- gas-phase reaction Ni(dmap)2 + HF → NiF(dmap) + Hdmap, dmap: 1-dimethylamino-2-propoxo: ωB97M(2)//PBE0-D3(BJ) (remark: not checked against measurements; far from the other functionals; a ground state's spin is unsure) heat of reaction at 298 K (ΔH, negative if exothermic) 113.0 kJ/mol